DFT results

With r²SCAN + SOC, we obtain for YNi4As2 (space group P42/mnm) (r2SCAN structure) a Sharvin conductance per unit area through the (001) plane of 0.545 ×10¹⁵ S/m², a Sharvin conductance per unit area through the (100) plane of 0.352 ×10¹⁵ S/m², a Sharvin conductance per unit area through the (110) plane of 0.357 ×10¹⁵ S/m², a Sharvin conductance per unit area through the (101) plane of 0.514 ×10¹⁵ S/m² and a Sharvin conductance per unit area through the (111) plane of 0.492 ×10¹⁵ S/m².

Calculations on the reaction O-H* + AlEt3 → O-AlEt2* + C2H6 (AlEt3 = triethylaluminium) on methylated a-SiO2 slab modeling SiOCH, bearing 2.8 Si-CH3 groups and 1.4 OH groups per nm² (supercell area 1.45 nm², p_gas = 10 Pa) with transition-state theory on rev-vdW-DF2//r²SCAN+rVV10 (remark: this method missed its lab check on sticking probabilities; one patch of a glass that a learned potential made; the slab may have a lower form) yield a log10 of the site-normalised net rate (s⁻¹) at 150 °C, parallel reactions not considered of 4.4, a log10 of the site-normalised net rate (s⁻¹) at 250 °C, parallel reactions not considered of 4.2, a log10 of the site-normalised net rate (s⁻¹) at 350 °C, parallel reactions not considered of 3.6 and a log10 of the site-normalised net rate (s⁻¹) at 450 °C, parallel reactions not considered of 2.9.

With CCSD(T)//ωB97X-D3(BJ), we obtain for the electron-induced loss of a singly charged bromine cation from gas-phase AsOBr3 leaving neutral AsOBr2 and 2 free electrons (remark: not checked against measurements) a thermochemical threshold at 0 K of 13.93 eV.

With HSE06 on r²SCAN+rVV10 geometries, we obtain for N-doped 2H-MoSe2 (P63/mmc, 6.25% of Se sites substituted, 2.0×10²¹ cm⁻³) (layered bulk crystal, periodic neutral dopants, pristine r2SCAN+rVV10 cell, no SOC) (remark: not checked against measurements; its carriers are neither clearly free nor bound) a host-core-aligned shift of the conduction band minimum (CBM) with doping of 0.160 eV, a remaining spectral weight at the bottom of the conduction band of 82 % and a projection of the CBM state onto N of 0.6 %.

Calculations on As-for-S substitution in a freestanding 1T-phase HfS2 monolayer with rev-vdW-DF2 (remark: such values missed their lab check) yield a (0/−) level relative to the valence band maximum of 0.44 eV, a (0/−) level's depth below the conduction band minimum of 0.78 eV and a vacuum-referenced (0/-1) charge transition level of -6.08 eV.

Calculations on gaseous InBr3(C2H4) (name: tribromo(ethylene)indium) with ωB97M-V//ωB97X-D3(BJ) yield a ΔE for cation relaxation from the neutral equilibrium structure of -0.91 eV and a ΔE for anion relaxation from the neutral equilibrium structure of -1.26 eV.

With r²SCAN, we obtain for zinc at a substitutional site in diamond cubic Si (space group Fd-3m) (net magnetization 1 μB (q = -1), 0 μB (q = -2)) (remark: the carrier changes its orbital on the way; this level is far from its measurements; such barriers missed their lab check, and real ones can be far lower) an electron capture barrier Eb (classical, CCD, initial charge state q = -1) of 0.13 eV, an electron capture barrier from Marcus theory (initial charge state -1) of 0.30 eV and a Marcus barrier for valence-band hole capture by the -2 charge state of 0.76 eV.

With RPBE on r²SCAN+rVV10 geometries, we obtain for a shorted capacitor of polar (Pca21) Hf0.5Zr0.5O2 (001) between Mo(110) electrodes (10 cation planes thick, ordered alloy, bcc Mo strained to fit the film, abrupt single-domain model, polarization counted from cubic fluorite) (remark: not checked against measurements) an electric field across the film thickness (negative when opposing the polarisation) of -0.8 MV/cm.

With r²SCAN+rVV10, we obtain for a stack of α-In2Se3-type In2S3 (fourfold side up), α-In2Se3-type In2S3 (fourfold side down) and α-In2Se3-type In2S3 (fourfold side up) (bottom to top) in AcBbA BcCaB CbAaC stacking (stacking listed bottom to top, anions in uppercase) (remark: not checked against measurements) an interlayer spacing between layers 1 and 2 from the bottom (nearest atomic planes) of 3.018 angstrom and an interlayer spacing between layers 2 and 3 from the bottom (nearest atomic planes) of 2.983 angstrom.

With ωB97X-D3(BJ), we obtain for the gas-phase reaction Si(CH3)3(N(CH3)2) + cyclo[NHSiH2NHSiH2] → Si(CH3)3(NHSiH2NHSiH2N(CH3)2) (second reactant: a molecular model of a silazane ring of two Si; surface modeled: silicon nitride) (remark: a structure keeps a stray imaginary mode) a Si–N interatomic distance for the bond undergoing reaction in the second reactant of 1.73 angstrom, a MBO of the reacting Si–N bond in reactant 2 of 1.05 and a Hirshfeld atomic charge of Si at the reaction center in reactant 2 of 0.42 e.

With ωB97M-V//ωB97X-D3(BJ), we obtain for the gas-phase dissociation MeSO3H⁺ → CH2SO2OH⁺ (as loosely held pieces) + H (parent molecule: methanesulfonic acid) (remark: not checked against measurements; DFT may falsely share the charge between the ion's pieces) a reaction energy for dissociation at 0 K of 0.27 eV.

Calculations on β-Ga2O3:Mo (C2/m) with [Mo] = 3.2×10²¹ cm⁻³ (8.33% of the Ga sites) (r2SCAN cell dimensions of the dopant-free crystal, periodic neutral dopants on 6-coordinate sites with O ligands, spin-orbit effects excluded) with HSE06 on r²SCAN geometries (remark: not checked against measurements) yield a calculated mean energy of the second-lowest majority-spin impurity band in the gap (above the valence band edge) of 2.74 eV, a calculated bottom of the second-lowest majority-spin impurity band in the gap (above the valence band edge) of 2.63 eV, a calculated top of the second-lowest majority-spin impurity band in the gap (above the valence band edge) of 2.83 eV, a filling of the second-lowest majority-spin impurity band in the gap of 100 %, a share on Mo of the second-lowest majority-spin impurity band in the gap of 78 % and a share of the second-lowest majority-spin intragap impurity band carried by the host atoms adjacent to the Mo dopant of 15 %.

Calculations on CCC(ads) on Ru(10-15) with rev-vdW-DF2 yield a nearest-neighbour C_ads–Ru_surf distance of 2.01 angstrom and a max. C-C bond length (adsorbate) of 1.39 angstrom.

Calculations on the wet-etch step in which aqueous F⁻ breaks the Si-Br bond of SiH2(SiH3)-Br (a model cluster for silicon previously etched with a halogen) (3 extra explicit H2O, [etchant] = 1 M, associative pathway) with ωB97M-V/C-PCM//B3LYP-D4 (remark: this method missed its lab check; the change with temperature is unreliable; rough, as its top isn't a saddle) yield a log10 of the pseudo-first-order Eyring rate constant per bond in s⁻¹ at 80 °C and 1 mol/L etchant of 6.3.

With r²SCAN+rVV10, we obtain for anatase TiO2 co-doped with 1 Lu and 1 Ta on Ti sites per 8 formula units (most stable configuration found, fully relaxed cell) (remark: this method missed its lab check; these methods wrongly put other TiO2 phases below rutile) an E − E_rutile of 2.8 meV per formula unit.

Calculations on the gas-phase abstraction Cu(iPr-amd) + Cl → Cu(CH3CH(CH3)NC(CH3)NC(CH3)CH3) + HCl (iPr-amd: N,N'-diisopropylacetamidinate) with ωB97M-V//ωB97X-D3(BJ) (remark: this method missed its lab check on transition metals' reaction enthalpies) yield a ΔHr(T = 298 K) of -88.2 kJ mol⁻¹, a reaction Gibbs free energy (T = 100 °C, p = 1 bar) of -95.5 kJ mol⁻¹, a reaction Gibbs free energy (T = 200 °C, p = 1 bar) of -98.2 kJ mol⁻¹, a reaction Gibbs free energy (T = 300 °C, p = 1 bar) of -101.0 kJ mol⁻¹ and a reaction Gibbs free energy (T = 400 °C, p = 1 bar) of -103.8 kJ mol⁻¹.

With rev-vdW-DF2, we obtain for the band of the antisymmetric C-H stretch of CH3 bonded to Si (4 modes per cell) at the reacting site after the step N-H* + SiMe3(NMe2) → N-SiMe2(NMe2)* + CH4 on β-Si3N4(0001) with 6.0 NH2 and 6.0 NH per nm² (1.5 nm² cell) (remark: such values missed their lab check in r2SCAN+rVV10; the product may have lower forms) a harmonic vibrational frequency (intensity-weighted average) of 3003 cm-1.

With PBE0-D3(BJ)//ωB97X-D3(BJ), we obtain for the gas-phase dissociation InHMe2 → InMe2 + H (remark: not checked against measurements) a BDE at 0 K of 2.88 eV.

Calculations on an isolated neutral Ge–Mo atom pair (lowest potential curve found, separated-atom asymptote set to zero) with scalar-relativistic PBE0 (remark: not checked against measurements) yield an interatomic potential at 0.7 Å of 619.9 eV, an interatomic potential at 0.8 Å of 372.8 eV, an interatomic potential at 0.9 Å of 234.6 eV, an interatomic potential at 1 Å of 150.7 eV, an interatomic potential at 1.1 Å of 97.50 eV and an interatomic potential at 1.2 Å of 63.49 eV.

Calculations on a titanium atom occupying a nickel lattice site in orthorhombic Ni2Si (space group Pnma) (4c Ni position, closest atom Si at 2.32 Å) with LAK + defect scattering theory (remark: not checked against measurements) yield an isotropic average of the dilute-limit defect resistivity per at.% of 42.3 μΩ cm per at.%.

With ωB97X-D3(BJ), we obtain for gaseous i-C3F7I⁻ (doublet, anion of: heptafluoro-2-iodopropane) a length of the shortest C-F bond of 1.343 angstrom, a longest bonded C–F distance of 1.373 angstrom, a C–C bond length of 1.499 angstrom and a length of the C–I bond of 2.787 angstrom.

With HSE06 on r²SCAN geometries, we obtain for an In atom (bonded to 5 O; to 6 O without the defect; 2.54 Å from the defect) at an O vacancy holding one H (charge +1; as H on metal; the missing O was bonded to 2 In and 2 Ga; nearest metals Ga at 1.8 Å, In at 2.1 Å, Ga at 2.3 Å, In at 2.5 Å and In at 3.6 Å) in amorphous InGaZnO4 (cooled at 270 K/ps) (remark: such values missed their lab check, which had only other elements; a learned potential made the glass) a ¹¹⁵In nuclear quadrupole coupling constant (C_Q) of -195 MHz.

With r²SCAN+rVV10, we obtain for antipolar orthorhombic (Pbca) Hf0.5Zr0.5O2 with Al on 6.25% of the cation sites and compensating vacancies on 1.56% of the O sites (clamped to the polar phase's (001) plane at -2% biaxial strain, in its own lowest orientation, one quasi-random Hf15Zr15Al2O63 cell) a Bader charge of Al (average) of 2.59 e, a Bader charge of Hf (average) of 2.73 e, a Bader charge of Zr (average) of 2.68 e and a Bader charge of O (average) of -1.37 e.

Calculations on a C atom (bonded to 3 H and C; one of 4 alike) of gaseous (diisopropylamino)silane (SiH3(NiPr2)) (single molecule in vacuum) with r²SCAN+rVV10 yield a bonded C–H distance of 1.09 angstrom and a bonded C–C distance of 1.53 angstrom.